DFT (PBEsol) run on trigonal MoZr2C2N [P3m1, #156] finished: E_f = -0.86 eV atom⁻¹
DFT (PBE) run on MnFe4Co3 [Cmm2], -1.5% biaxial strain in the (001) plane (remark: doubtful) finished: strain energy per atom = 6.180 meV/atom